Simulation summary

formula	symmetry	system	functional	result
Na2SrPbSnTeSe3	R3m	-	r2SCAN+rVV10	net spin moment 0.0 μB/atom
SrIBr	P-3m1	-	r2SCAN meta-GGA	net spin moment 0.0 μB/atom
Ca3GeI2	C2/m	-	HSE06 hybrid DFT	calculated min. direct gap 1.36 eV
AlCs2In2RbSe6	I4/mcm	-	r2SCAN+rVV10	volumetric mass density 4.84 g/cm^3; formation energy with respect to competing phases 38 meV/atom; crystal binding energy relative to isolated atoms 3.49 eV/atom
ThIr2	Fd-3m	-	r2SCAN meta-GGA	rms Fermi velocity 3.35 10⁵ m/s; plasma frequency for light polarized along a 4.13 eV; plasma frequency along the b axis 4.13 eV; plasma frequency along the c axis 4.13 eV
In31Rb	I4/mmm	-	r2SCAN meta-GGA	net spin moment 0.0 μB/atom
Al2N4SiZn	Pmc21	start: r²SCAN	G₀W₀@r2SCAN	smallest direct energy gap from single-shot GW with r²SCAN orbitals and eigenvalues 5.82 eV; r2SCAN-based G0W0 direct–fundamental gap difference 0.24 eV
AlSb	P63mc	(10-10) surface	r2SCAN meta-GGA	surface energy σ 0.7 J/m²